DFT results

At the r²SCAN+rVV10 level, Sr2RhZn [R3m, rhombohedral] shows a bulk modulus K of 28 GPa. At the r2SCAN meta-GGA level, Sc8C2N3 [C2/m, monoclinic] shows a bulk modulus K of 124 GPa. At the r2SCAN meta-GGA level, Y2Ti4O11 [C2/c, monoclinic] shows a bulk modulus K of 147 GPa. According to r2SCAN meta-GGA, MnPd3 [P63/mmc] has a bulk modulus K of 161 GPa.